PET-OMat-S (machine-learned potential) gives Hf4CuZn (P4/mcc) an incompressibility of 106 GPa. BEEF-vdW gives a mercury substitutional on indium (HgIn) (9-fold site) in tetragonal LaPtIn3 (I4mm) (1/15 substitution) a density of states within about 0.4 eV of the Fermi energy of 0.521 states/eV per atom. PBEsol+SOC gives Mn substituting for Nb in rhombohedral KNbO3 (R3m) (1 in 7) a largest on-site spin moment of 2.562 μB and a maximum absolute local orbital moment of 0.028 μB. rev-vdW-DF2 predicts that a sheet of SnMoSe3Te (Pm) (1 layer) has a formation energy from the elements of -0.10 eV/atom. PET-OMat-S (machine-learned potential) predicts that monoclinic RbSc5Te7Se (Cm) has an arithmetic mean of the Voigt and Reuss shear moduli of 18.00 GPa, a Hill-averaged Young's modulus of 45.01 GPa, a frequency of the highest optical mode at Γ in the computed cell of 261.9 cm^-1, a mixing enthalpy with respect to C2/m RbSc5Te8 and C2/m RbSc5Se8 of -3.188 meV atom⁻¹, a ν_VRH of 0.250 and a longitudinal acoustic velocity (polycrystalline average) of 3.347 km s⁻¹. PBEsol predicts that orthorhombic IrNi6CuAg4 (Imm2) has a formation energy from the elements of 0.25 eV/atom. HSE06+D3(BJ) gives triclinic WReS4 (P-1) a calculated energy band gap of 0.44 eV. r2SCAN predicts that orthorhombic CaRhBi(010) (Pnma) (thickness t = 7.0 Å) has a vacuum work function of 3.66 eV. HSE06 gives orthorhombic AgInHfS3(010) (Cmcm) (thickness t = 15.0 Å) a calculated min. direct gap of 1.093 eV. r2SCAN gives orthorhombic Zr4CN2O (Cmmm) an average bond length from N to its 6 closest atoms of 2.314 angstrom. HSE06 predicts that trigonal PtAgBi2(11-20) (P-3m1) (thickness t = 8.9 Å) (remark: doubtful: it includes the strain energy of another functional's geometry) has a surface energy of 0.65 J/m2. HSEsol predicts that the (11-20) surface of RbHgBiBr6 (P312) (14.6 Å film) has an electron affinity of 3.84 eV. LDA predicts that tetragonal Y5CuGa4(101) (P4/mmm) (thickness t = 13.7 Å) has a vacuum work function of 3.77 eV. BLYP gives a neutral Co vacancy in CoF2 (Pa-3) (24-atom cell) (remark: not the ground state) a density of states within about 0.4 eV of the Fermi energy of 0.892 states/eV per atom, a spin polarisation in the vicinity of the Fermi level of -96.68 %, a cell spin magnetic moment of 23 μB and a largest on-site spin moment of 2.836 μB. r2SCAN predicts that tetragonal Fe4Co3(100) (I4/mmm) (thickness t = 4.2 Å) has a mean nearest-neighbour distance of 2.406 angstrom, a film thickness (nucleus to nucleus) of 2.782 angstrom and a shortest interatomic distance d_min of 2.364 angstrom. r2SCAN gives tetragonal Ba2Ti2O5 (P4/mmm) a density of states within about 0.4 eV of the Fermi energy of 0.373 states/eV per atom. r2SCAN-L gives a copper substitutional on platinum (CuPt) in tetragonal NbRuPt2 (P4/mmm) (25% Cu doping) a density of states within about 0.4 eV of the Fermi energy of 0.465 states/eV per atom. PBEsol gives tetragonal La4Ag3Sn (I4/mmm) an incompressibility of 57 GPa. HSE06 predicts that tetragonal IrRh4(110) (I4/m) (thickness t = 12.7 Å) has a density of states within about 0.2 eV of the Fermi energy of 1.004 states/eV per atom. rVV10 gives a neutral carbon-site vacancy (VC) (site 3 of 4) in trigonal Hf5ZrC4N2 (P3m1) (48-atom cell, chemical potentials of the pure elements) (remark: doubtful: it includes the strain energy of another functional's geometry) a defect formation energy of 1.67 eV. GAM predicts that monoclinic NaBi2NbO6(010) (P21/c) (thickness t = 12.1 Å) has an E_vac − E_VBM of 5.65 eV. SevenNet-0 (machine-learned potential) gives a germanium substitutional on sulfur (GeS) (site 3 of 3) in hexagonal Ga2S3 (1/18 substitution) a substitution energy E_sub of 1.12 eV. PET-OMAD-S (machine-learned potential) predicts that monoclinic Cs2BaCd2S4 (C2/m) has a formation energy from the elements of -1.20 eV/atom. r2SCAN+D4 predicts that orthorhombic Mg3S2Se(010) (Immm) (thickness t = 13.2 Å) has an E_vac − E_VBM of 5.30 eV. r2SCAN gives FeCoPt (I4mm) a net magnetic moment μ of 1.72 Bohr magnetons per atom. PBEsol predicts that tetragonal CaZrP(100) (P4/nmm) (thickness t = 6.2 Å) has a density of states within about 0.2 eV of the Fermi energy of 1.008 states/eV per atom. SG4 gives Cu2HgSiO4 (Pmn21) a mean atomic volume of 11.8 Å^3/atom. SCAN gives a neutral O interstitial in In7AlN8 (P3m1) (48-atom cell, from the pure elements) (remark: doubtful: it includes the strain energy of another functional's geometry) a defect formation energy of -1.27 eV. EV93 predicts that hexagonal Y2CS(11-20) (P63/mmc) (thickness t = 9.2 Å) has an E_vac − E_VBM of 2.92 eV. PBEsol predicts that cubic Cs2KMoCl6 (Fm-3m) has a formation energy from the elements of -1.63 eV/atom. optB86b-vdW gives tetragonal FeIr3Rh12 (P4/mmm) a density of states within about 0.4 eV of the Fermi energy of 1.264 states/eV per atom, a spin polarisation in the vicinity of the Fermi level of 3.22 % and a largest on-site spin moment of 2.869 μB. r2SCAN predicts that the (100) surface of Li2AcBS4 (I-42m) (9.5 Å film) has an E_vac − E_VBM of 6.20 eV.